trigonal Hf3S4Se2 [P31m], nanosheet, 4 layers thick | vdW-DF3-opt2 (remark: doubtful) | ionization energy 6.02 eV
CsK2At3 [P-3m1], (10-10) surface, 4.5 Å film | hybrid DFT (HSE06) | ionization energy 5.52 eV
rhombohedral BiInSe2 [R-3m], (10-10) facet, d_slab = 11.0 Å | HISS+SOC | ionization energy 4.67 eV
SrPbSe2 [R-3m], (11-20) surface, 6.5 Å film | hybrid DFT (HSE06) | ionization energy 4.17 eV
monoclinic Ca3HfN6Zr2 [C2/m], (100) facet, d_slab = 21.1 Å | r2SCAN+rVV10 | ionization energy 3.45 eV
orthorhombic silicon disulfide [Pna21], (100) facet, d_slab = 11.7 Å | DFT (PBEsol) | ionization energy 6.23 eV
monoclinic O4SbV [P21/c], (001) facet, d_slab = 5.2 Å | hybrid DFT (HSE06) (remark: not the ground state; doubtful: this k-mesh is coarse for a metal) | ionization energy 6.97 eV
pyrite PdN2 [Pa-3], (110) surface, 3.4 Å film | hybrid DFT (HSE06) | ionization energy 4.78 eV
orthorhombic GeSi2 [Pmna], (001) facet, 11.0 Å film with H-terminated surfaces | hybrid DFT (HSE06) | ionization energy 5.04 eV
orthorhombic germanium diarsenide [Pbam], nanosheet, 2 layers thick | r2SCAN+D3(BJ) | ionization energy 5.12 eV
monoclinic ordered Sn0.4Ge0.6Se0.8Te0.2 [Cm], (010) facet, d_slab = 8.2 Å | DFT (r2SCAN) | ionization energy 4.79 eV
TlTaSe3 [Pnma], (010) surface, 7.2 Å film | hybrid DFT (HSE06) | ionization energy 6.07 eV
monoclinic ClCuSe2 [P21/c], nanosheet, 3 layers thick | HSE06+D3(BJ) | ionization energy 6.39 eV
LiInI4O12, sheet | DFT (r2SCAN) | ionization energy 7.25 eV
WMoS3Se [Pmc21], sheet, 1 layer | mTASK (remark: doubtful) | ionization energy 5.85 eV
MoSSe, point defect P_Se in a sheet, 1/12 substitution | DFT (r2SCAN) | ionization energy 5.78 eV